Computed values

When HfCu$_{2}$(11-20) surface (space group P6/mmm) (thickness t = 10.6 Å) is calculated with vdW-DF3-opt2 (remark: doubtful: it includes the strain energy of another functional's geometry), the surface energy is 2.24 J/m^2. When Ti$_{2}$MoGe$_{2}$ (space group P4/mbm) is calculated with SOGGA, the calculated electronic band gap is 0.00 eV. We ran HSE on Sc7NiI12 (space group R-3) and found that its calculated electronic gap between occupied and empty levels is 1.048 eV and its largest local magnetic moment (spin contribution) is 0.664 μ_B. When the $\mathrm{K_{Y}}$ defect (site 2 of 4) in Ba$_{3}$Y$_{4}$O$_{9}$ (space group R3) (1 out of 8) is calculated with GGA-PBEsol, the energy of substitution is 8.56 eV. We ran PBEsol+DMFT on HgCr$_{2}$Se$_{4}$ (space group I4$_{1}$/amd) and found that its largest long-lived d-shell local moment in the paramagnetic state is 3.273 μ_B and its largest instantaneous d-shell magnetic moment is 3.480 μ_B. We ran HSE on the $\mathrm{W_{V}}$ defect (4-fold site) in MgV$_{4}$O$_{10}$ (space group P-1) (1 out of 8) (remark: doubtful: the result may owe much to the strain of another method's geometry) and found that its calculated widest gap in the density of states around E$_{F}$ is 1.031 eV and its calculated electronic gap between occupied and empty levels is 1.031 eV. When the $\mathrm{Vac_{Mg}}^{×}$ defect in MgWPd$_{6}$ (space group P4/mmm) (32-atom cell, μ$_{i}$ = μ$_{i}$(pure element)) is calculated with GGA-PBEsol, the energy of formation is 3.07 eV. When the $\mathrm{Vac_{Co}}^{×}$ defect in MgCoNi$_{2}$C (space group P4/mmm) (30-atom cell, μ$_{i}$ = μ$_{i}$(pure element)) is calculated with r²SCAN (remark: doubtful: it includes the strain energy of another functional's geometry), the energy of formation is 0.68 eV. When ZrV2Ga4 (space group I4/mmm) is calculated with PET-OMat-S (machine-learned potential), the G$_{Hill}$ is 84.06 GPa, the Hill Young's modulus E$_{H}$ is 205.3 GPa, the C$_{11}$ is 223.1 GPa, the C$_{12}$ is 105.5 GPa, the C$_{13}$ is 51.08 GPa and the C$_{33}$ is 244.2 GPa. We ran PET-OMat-S (machine-learned potential) on the $\mathrm{Vac_{Cs}}^{×}$ defect in Cs$_{2}$N$_{3}$Br (space group P4/mbm) (24-atom cell, μ$_{i}$ = μ$_{i}$(pure element)) and found that its energy of formation is 2.69 eV. When Sb$_{6}$S$_{2}$Te$_{7}$(100) surface (space group C2/m) (thickness t = 8.3 Å) is calculated with GGA-PBEsol, the surface energy is 0.32 J/m^2. We ran r2SCAN-L on the $\mathrm{Ba_{La}}$ defect (6-fold site) in La$_{4}$Ti$_{3}$O$_{12}$ (space group R-3) (1 out of 12) (remark: doubtful: it includes the strain energy of another functional's geometry) and found that its energy of substitution is 3.98 eV. When CaSr$_{3}$Ni (space group Fmm2) is calculated with r²SCAN, the D(E) averaged from about 0.4 eV below to about 0.4 eV above E$_{F}$ is 0.665 states/eV per atom. When PtNi$_{3}$(11-20) surface (space group R-3m) (thickness t = 3.9 Å) is calculated with r²SCAN, the surface energy is 2.20 J/m^2. When the $\mathrm{Vac_{Sc}}^{×}$ defect (site 2 of 3) in Sc$_{5}$Ru$_{4}$Ga (space group P4/mmm) (40-atom cell, μ$_{i}$ = μ$_{i}$(pure element)) is calculated with GGA-PBEsol, the energy of formation is 5.12 eV. We ran r2SCAN+SOC on As substituting for Sb (next to 2 Mo, 3 Sb and 1 V) in VMoSb4 (space group Cm) (1 in 24) (remark: doubtful: it includes the strain energy of another functional's geometry) and found that its energy of substitution is -0.41 eV. When the $\mathrm{In_{Cd}}$ defect in CdHgS$_{2}$ (space group I-42d) (1 out of 8) is calculated with r²SCAN, the unit-cell parameter a is 5.923 Å, the c lattice constant is 11.85 Å, the mean dopant-site bond length (CN = 4) is 2.510 Å and the lattice volume change on a per-atom basis is 1.066 %. When the $\mathrm{Mn_{Ti}}$ defect (next to 1 Rh and 12 Ti) in Ti$_{5}$Rh (space group P4/mmm) (1 out of 20) is calculated with GGA-PBEsol, the D(E) averaged from about 0.4 eV below to about 0.4 eV above E$_{F}$ is 1.223 states/eV per atom. When the (11-20) surface of AgInSe2 (space group P3m1) (6.4 Å film) is calculated with r²SCAN, the average nearest-neighbor distance ⟨d$_{NN}$⟩ is 2.551 Å, the distance between the top and bottom atomic planes of the slab is 5.096 Å and the shortest interatomic distance is 2.475 Å. We ran LDA on the $\mathrm{N_{i}}^{×}$ defect in VNi$_{3}$Se$_{4}$ (space group P-43m) (32-site supercell) and found that its D(E) averaged from about 0.4 eV below to about 0.4 eV above E$_{F}$ is 0.745 states/eV per atom. When the $\mathrm{Ag_{Rh}}$ defect (site 2 of 3) in Sr$_{2}$Rh$_{4}$NiSb$_{3}$ (space group C222) (1 out of 12) is calculated with HSE, the D(E) averaged from about 0.4 eV below to about 0.4 eV above E$_{F}$ is 0.467 states/eV per atom, the spin polarization near the Fermi level is -8.27 %, the total magnetization of the cell is 3.317 μ_B and the largest local magnetic moment (spin contribution) is 1.335 μ_B. When the $\mathrm{Co_{Rh}}$ defect in L10 VRh (1 out of 16) is calculated with r²SCAN, the unit-cell parameter a is 2.709 Å, the c lattice constant is 3.620 Å, the mean dopant-site bond length (CN = 12) is 2.602 Å and the lattice volume change on a per-atom basis is -0.847 %. When Y$_{5}$CS$_{5}$(100) surface (space group C2/m) (thickness t = 11.5 Å) is calculated with HSE, the workfunction is 3.13 eV. We ran GGA-PBEsol on CrRh$_{2}$ (space group Cmcm) and found that its D(E) averaged from about 0.2 eV below to about 0.2 eV above E$_{F}$ is 0.865 states/eV per atom, its G$_{Hill}$ is 154.1 GPa, its Hill Young's modulus E$_{H}$ is 394.0 GPa, its polycrystalline Poisson's ratio ν (Hill average) is 0.278, its polycrystalline longitudinal elastic wave velocity v$_{l}$ is 6.694 km/s and its transverse elastic wave velocity in the polycrystal is 3.711 km/s. We ran GGA-PBEsol on the $\mathrm{Te_{S}}$ defect (6-fold site) in Ca$_{3}$Sc$_{3}$ZnS$_{8}$ (space group R-3m) (1 out of 16) and found that its energy of substitution is 2.33 eV. We ran vdW-DF-C09 on the $\mathrm{Nb_{Ir}}$ defect in CuNiIrS$_{4}$ (space group Imma) (1 out of 4) and found that its D(E) averaged from about 0.4 eV below to about 0.4 eV above E$_{F}$ is 0.429 states/eV per atom. When Tl$_{4}$NiPtBr$_{8}$ (space group I4/mmm) is calculated with SevenNet-l3i5 (machine-learned potential), the atomic volume is 36.6 Å^3/atom. When Ti substituting for Zr (site 2 of 2) in CaSc2Zr3N6 (space group P-1) (1 in 9) is calculated with HSE (remark: doubtful: it includes the strain energy of another functional's geometry), the energy of substitution is 0.62 eV. When the $\mathrm{Pb_{Na}}$ defect (site 2 of 2) in Na$_{3}$LiI$_{4}$ (space group Cmmm) (1 out of 12) is calculated with HSE (remark: doubtful: two programs disagree under PBEsol), the largest local magnetic moment (spin contribution) is 0.457 μ_B. When the $\mathrm{He_{i}}^{×}$ defect in CrAl$_{7}$ (space group Fm-3m) (32-site supercell) is calculated with GGA-PBEsol, the maximum atomic displacement in the host lattice is 1.118 Å. We ran r²SCAN on ScRh$_{2}$Si(100) surface (space group I4/mmm) (thickness t = 4.1 Å) and found that its surface energy is 1.48 J/m^2. When the $\mathrm{Vac_{O}}^{×}$ defect in a sheet of ReOF$_{2}$ (32-site supercell) is calculated with HISS (remark: doubtful), the calculated widest gap in the density of states around E$_{F}$ is 0.877 eV.